Calculations on ZrNbRe2 [P4/mmm] with GGA-PBEsol yield an atomic volume of 16.6 Å^3/atom.
Calculations on NiIr [Pmmn, orthorhombic] with HSE yield a frequency of the lowest Γ-point optical mode (negative values denote imaginary frequencies) of 121.5 cm^-1.